monoclinic Al4 O7 Sr1 (space group C2/c, no. 15), Se on the O site (Se_{O}) (site 4 of 4), site fraction 1/14; HISS; calculated maximum gap around the Fermi energy 5.336 eV; calculated energy gap between occupied and unoccupied states 5.336 eV; vs experiment: Al4 O7 Sr1 (C2/c): optical gap 5.11 eV (powder, doped with 15% Dy3+, combustion synthesis, UV absorption)
rhombohedral Se3 Sn2(0001) surface (space group R-3c, no. 167), 6.5 Å thick film; DFT-r2SCAN; IP 5.22 eV
Nb2W (space group I4/mmm), (001) surface, 4.9 Å film; DFT-r2SCAN (remark: doubtful); density of electronic states g(E) within roughly 0.2 eV on either side of the Fermi level 1.002 states/eV per atom
trigonal Hf5 K4 O12 (space group P-3m1, no. 164), neutral O-site vacancy (V_{O}) (3-fold site), calculated in a cell of 42 atoms; Hartree-Fock (remark: doubtful); calculated maximum gap around the Fermi energy 7.473 eV
ScRuIn (space group I4mm), (110) surface, 4.7 Å film; DFT-PBEsol; electron work function 4.12 eV
tetragonal Nb1 Pd9 Ti2 (space group P4/mmm, no. 123); DFT-r2SCAN; length of lattice vector a 3.910 Å; c lattice constant 11.74 Å
trigonal Mo1 N1 (space group P3m1, no. 156), Zr on the Mo site (Zr_{Mo}), site fraction 1/18; DFT-PBEsol; density of electronic states g(E) within roughly 0.4 eV on either side of the Fermi level 0.523 states/eV per atom
tetragonal Li2 Ru1 Zr3 (space group P4/mmm, no. 123); DFT-r2SCAN; calculated VBM–CBM gap 0.00 eV